formula	space group	functional	formation energy [eV per atom]
Na3MnAsCl2	P4/nmm	GGA-PBE	-1.22